formula, symmetry, system, lab value, method, result
GaMnLu, "Pnma, no. 62", -, -, r²SCAN, largest atomic moment 3.83 μB; magnetisation 0.00 T; size of the spin polarisation at Fermi level 0.00 %; lead of parallel spins over the best other order -89 meV per magnetic atom
SmMoO3, Cmcm, -, -, r2SCAN+U, free path beyond which half of the heat is carried at 300 K by the Boltzmann equation in r2SCAN+U 36.8 nm; share of the heat-carrying phonons' scattering that is by four-phonon collisions at 300 K by the Boltzmann equation in r2SCAN+U 4.0 %
GeSb2O5, "Cmc2_1, no. 36", -, -, PBE0, energy of formation -1.39 eV per atom
OsRuRe2, "P-6m2, no. 187", -, -, "r2SCAN, with independent particles", film's extinction coefficient k at 193 nm 3.14; film's refractive index n at 193 nm 1.20; thickness for an optical density of 3 at 193 nm 35 nm
VO, "C2/m, no. 12", "double counting: following, bands: r2scan, kelvin: 600, wavelength: 633", -, "r2SCAN+DMFT at 600 K with no U on the anions, paramagnetic, at long wavelengths", long-wave refractive index by DMFT 2.55
WO3, P21/c, -, "WO3 (monoclinic, P21/c): static permittivity = 1000 (298 K, approximate value)", r2SCAN+U, static permittivity 40.5
Tc3MoTa3, "Cmmm, no. 65", -, -, "phonons alone in r2SCAN, at 300 K", mean free path of electrons at 300 K in r2SCAN 34.8 nm
ordered YSe0.75S0.25, "Pm-3m, no. 221", no spin, -, r2SCAN+rVV10, volume 23.0 Å³ per atom
AlY2Li3N4, "P-3m1, no. 164", -, -, r²SCAN, shear modulus 111 GPa; Young's modulus 259 GPa
Cu4AlSi, P3m1, (11-20) surface, -, r²SCAN, work function 4.75 eV
Cu2TlS2, "I4/mmm, no. 139", -, -, r2SCAN+rVV10, energy of formation -0.35 eV per atom
Ga2Rh3Sc(131) slab, "Cmmm, no. 65", -, -, r²SCAN, work function 4.52 eV